1. bixbyite In2O3 (Ia-3), Fe on In's site, in its lowest form at each charge: r2SCAN (remark: not checked against measurements) relaxation volume (charge 0) -6.9 Å³